DFT results

## Cs2La2SSe3 (P3m1), +1.5% biaxial strain in the (0001) plane
r2SCAN meta-GGA results
strain energy: 3.488 meV/atom
direction-averaged in-plane stress σ_ip (positive for tension): 1.034 GPa